Calculated properties

With r2SCAN+rVV10, we obtain for cubic At6Cs2NaPu (Fm-3m, #225) a closest Na–At contact distance of 3.13 angstrom, a closest Pu–At contact distance of 3.15 angstrom and a closest Cs–At contact distance of 4.44 angstrom. With HSE06, we obtain for orthorhombic BaF7Mg2 (Cmmm, #65) a calculated E_gap of 1.8 eV.